DFT results

Y2O2(O2) in C2/m by r²SCAN -> electron density of states mass 2.2 m_e, effective density of conduction states at 300 K 8e+19 per cm³, distance to the next conduction band 0.51 eV, hole mass 2.1 m_e, hole density of states mass 4.8 m_e, effective density of valence states at 300 K 2.6e+20 per cm³
AgCdInSe3 in Cm by r2SCAN+rVV10 -> electron density of states mass 0.064 m_e, effective density of conduction states at 300 K 4.1e+17 per cm³, distance to the next conduction band 2.45 eV, hole mass 0.58 m_e, hole density of states mass 2.3 m_e, effective density of valence states at 300 K 9e+19 per cm³
K3Gd(PO4)2 in P21/m by r²SCAN -> electron density of states mass 33 m_e, effective density of conduction states at 300 K 4.7e+21 per cm³, distance to the next conduction band of its spin 0.00 eV, distance to the conduction bottom of the other spin 1.18 eV, hole mass 11 m_e, hole density of states mass 14 m_e
Sr2Te3O8 in C2/c by r²SCAN -> electron density of states mass 3.6 m_e, effective density of conduction states at 300 K 1.7e+20 per cm³, distance to the next conduction band 0.02 eV, hole mass 15 m_e, hole density of states mass 20 m_e, effective density of valence states at 300 K 2.2e+21 per cm³
K2PmDyS4 in P2/m by r2SCAN+rVV10 -> electron density of states mass 1.0 m_e, effective density of conduction states at 300 K 2.6e+19 per cm³, distance to the next conduction band 0.03 eV, hole mass 0.87 m_e, hole density of states mass 1.6 m_e, effective density of valence states at 300 K 5.3e+19 per cm³
C2H3Cd2N3O5S in C2/c by r2SCAN+rVV10 -> electron density of states mass 0.59 m_e, effective density of conduction states at 300 K 1.1e+19 per cm³, distance to the next conduction band 0.81 eV, hole mass 9.4 m_e, hole density of states mass 10 m_e, effective density of valence states at 300 K 8.5e+20 per cm³
Ni2MnSbO6 in P1 by r2SCAN+U -> electron density of states mass 5.0 m_e, effective density of conduction states at 300 K 2.8e+20 per cm³, distance to the next conduction band of its spin 2.44 eV, distance to the conduction bottom of the other spin 1.54 eV, hole mass 3.7 m_e, hole density of states mass 2.5 m_e
Sr2YFe2AlO7 in Ima2 by r2SCAN+U -> electron density of states mass 0.68 m_e, effective density of conduction states at 300 K 1.4e+19 per cm³, distance to the next conduction band of its spin 0.77 eV, hole mass 4.6 m_e, hole density of states mass 3.5 m_e, effective density of valence states at 300 K 1.6e+20 per cm³
Eu2InSbO7 in Imma by r²SCAN -> electron density of states mass 5.1 m_e, effective density of conduction states at 300 K 2.9e+20 per cm³, distance to the next conduction band of its spin 0.08 eV, distance to the conduction bottom of the other spin 2.69 eV, hole mass 3.3 m_e, hole density of states mass 2.6 m_e
Rb2SnSi3O9 in P63/m by r²SCAN -> electron density of states mass 0.47 m_e, effective density of conduction states at 300 K 8e+18 per cm³, distance to the next conduction band 1.58 eV, hole mass 3.2 m_e, hole density of states mass 6.2 m_e, effective density of valence states at 300 K 3.9e+20 per cm³
Ba2BiCl in R-3m by r2SCAN+rVV10 -> electron density of states mass 1.0 m_e, effective density of conduction states at 300 K 2.6e+19 per cm³, distance to the next conduction band 1.99 eV, hole mass 1.7 m_e, hole density of states mass 2.7 m_e, effective density of valence states at 300 K 1.1e+20 per cm³
SrLaFeVO6 in P1 by r2SCAN+U -> electron density of states mass 4.6 m_e, effective density of conduction states at 300 K 2.5e+20 per cm³, distance to the next conduction band of its spin 0.01 eV, hole mass 13 m_e, hole density of states mass 11 m_e, effective density of valence states at 300 K 8.9e+20 per cm³
Cs4ZrO4 in P21/c by r2SCAN+rVV10 -> electron density of states mass 0.49 m_e, effective density of conduction states at 300 K 8.5e+18 per cm³, distance to the next conduction band 0.28 eV, hole mass 8.8 m_e, hole density of states mass 13 m_e, effective density of valence states at 300 K 1.2e+21 per cm³
Ca6MnO8 in Fm-3m by r2SCAN+U -> electron density of states mass 1.6 m_e, effective density of conduction states at 300 K 5e+19 per cm³, distance to the next conduction band of its spin 0.24 eV, hole mass 2.7 m_e, hole density of states mass 2.9 m_e, effective density of valence states at 300 K 1.3e+20 per cm³
BaAg2SiSeS3 in Cm by r²SCAN -> electron density of states mass 0.24 m_e, effective density of conduction states at 300 K 3e+18 per cm³, distance to the next conduction band 1.66 eV, hole mass 0.54 m_e, hole density of states mass 0.53 m_e, effective density of valence states at 300 K 9.8e+18 per cm³
HgMnI3 in P-1 by r2SCAN+U+rVV10 -> electron density of states mass 3.7 m_e, effective density of conduction states at 300 K 1.8e+20 per cm³, distance to the next conduction band of its spin 0.03 eV, hole mass 2.5 m_e, hole density of states mass 3.9 m_e, effective density of valence states at 300 K 1.9e+20 per cm³
K2Na3TlBr6 in C2/m by r2SCAN+rVV10 -> electron density of states mass 1.9 m_e, effective density of conduction states at 300 K 6.6e+19 per cm³, distance to the next conduction band 0.76 eV, hole mass 1.5 m_e, hole density of states mass 2.4 m_e, effective density of valence states at 300 K 9.2e+19 per cm³
RbLiInF5 in C2/c by r²SCAN -> electron density of states mass 0.68 m_e, effective density of conduction states at 300 K 1.4e+19 per cm³, distance to the next conduction band 2.24 eV, hole mass 15 m_e, hole density of states mass 26 m_e, effective density of valence states at 300 K 3.3e+21 per cm³
RbUOSe2 in P21/m by r2SCAN+rVV10 -> electron density of states mass 13 m_e, effective density of conduction states at 300 K 1.2e+21 per cm³, distance to the next conduction band of its spin 0.03 eV, hole density of states mass 28 m_e, effective density of valence states at 300 K 3.8e+21 per cm³, distance to the next valence band of its spin 0.03 eV
K3NpS4 in P2/c by r2SCAN+rVV10 -> electron density of states mass 4.2 m_e, effective density of conduction states at 300 K 2.2e+20 per cm³, distance to the next conduction band of its spin 0.11 eV, hole mass 8.1 m_e, hole density of states mass 9.4 m_e, effective density of valence states at 300 K 7.2e+20 per cm³
Ba2MnTaO6 in C2/c by r2SCAN+U -> electron density of states mass 3.6 m_e, effective density of conduction states at 300 K 1.7e+20 per cm³, distance to the next conduction band of its spin 0.41 eV, hole mass 1.2 m_e, hole density of states mass 1.3 m_e, effective density of valence states at 300 K 3.9e+19 per cm³
Rb2NiFeS4 in Fddd by r2SCAN+rVV10 -> electron density of states mass 3.3 m_e, effective density of conduction states at 300 K 1.5e+20 per cm³, distance to the next conduction band of its spin 0.00 eV, distance to the conduction bottom of the other spin 0.68 eV, hole mass 0.67 m_e, hole density of states mass 1.8 m_e
Ag2CrS2F in P-3m1 by r²SCAN -> electron density of states mass 0.36 m_e, effective density of conduction states at 300 K 5.3e+18 per cm³, distance to the next conduction band of its spin 0.64 eV, hole mass 3.9 m_e, hole density of states mass 6.0 m_e, effective density of valence states at 300 K 3.7e+20 per cm³
K4BiPu3S8 in R-3m by r2SCAN+rVV10 -> electron density of states mass 15 m_e, effective density of conduction states at 300 K 1.5e+21 per cm³, distance to the next conduction band of its spin 0.00 eV, distance to the conduction bottom of the other spin 0.65 eV, hole density of states mass 22 m_e, effective density of valence states at 300 K 2.5e+21 per cm³
Na3IrF6 in P21/c by r²SCAN -> electron density of states mass 9.9 m_e, effective density of conduction states at 300 K 7.8e+20 per cm³, distance to the next conduction band 0.00 eV, hole density of states mass 29 m_e, effective density of valence states at 300 K 3.8e+21 per cm³, distance to the next valence band 0.00 eV
RbLiPuCl5 in C2/c by r2SCAN+rVV10 -> electron density of states mass 11 m_e, effective density of conduction states at 300 K 9.5e+20 per cm³, distance to the next conduction band of its spin 0.00 eV, distance to the conduction bottom of the other spin 1.62 eV, hole density of states mass 18 m_e, effective density of valence states at 300 K 1.9e+21 per cm³
KPdAsS4 in I4/mcm by r2SCAN+rVV10 -> electron density of states mass 1.4 m_e, effective density of conduction states at 300 K 4e+19 per cm³, distance to the next conduction band 0.38 eV, hole mass 2.1 m_e, hole density of states mass 2.0 m_e, effective density of valence states at 300 K 7e+19 per cm³
C6H4AgNO2 in P21/c by r2SCAN+rVV10 -> electron density of states mass 3.9 m_e, effective density of conduction states at 300 K 1.9e+20 per cm³, distance to the next conduction band 0.00 eV, hole mass 25 m_e, hole density of states mass 11 m_e, effective density of valence states at 300 K 8.9e+20 per cm³
FeNpBr6 in P-31m by r2SCAN+U+rVV10 -> electron density of states mass 11 m_e, effective density of conduction states at 300 K 9.1e+20 per cm³, distance to the next conduction band of its spin 0.08 eV, hole mass 5.5 m_e, hole density of states mass 4.9 m_e, effective density of valence states at 300 K 2.7e+20 per cm³
CaAl12O19 in P63mc by r²SCAN -> electron density of states mass 0.45 m_e, effective density of conduction states at 300 K 7.6e+18 per cm³, distance to the next conduction band 0.08 eV, hole mass 1.8 m_e, hole density of states mass 2.6 m_e, effective density of valence states at 300 K 1.1e+20 per cm³
cubic cesium strontium chloride in Pm-3m by r2SCAN+rVV10 -> electron density of states mass 0.42 m_e, effective density of conduction states at 300 K 6.8e+18 per cm³, distance to the next conduction band 0.70 eV, hole mass 2.8 m_e, hole density of states mass 10 m_e, effective density of valence states at 300 K 7.9e+20 per cm³
MgMn4O8 in C2/m by r2SCAN+U -> electron density of states mass 3.8 m_e, effective density of conduction states at 300 K 1.8e+20 per cm³, distance to the next conduction band of its spin 0.38 eV, hole mass 3.3 m_e, hole density of states mass 3.5 m_e, effective density of valence states at 300 K 1.7e+20 per cm³